First-principles data

crystal, case, functional, lowest-energy spin multiplicity
gaseous RhF2Cl, name: chlorodifluororhodium, ωB97M-V//ωB97X-D3(BJ), 3